formula  space group  case  functional  energy relative to the unstrained cell [meV/atom]  mean in-plane stress, positive in tension [GPa]
Al$_{2}$Mg$_{3}$O$_{6}$  R3m, no. 160  -0.8% biaxial strain in the (0001) plane  rigid-ion Morse (force field)  1.345  -2.599
HgZnAu$_{2}$Ca$_{3}$Sr$_{3}$  Amm2, no. 38  -2.4% biaxial strain in the (001) plane  GGA-PBEsol  6.654  -1.449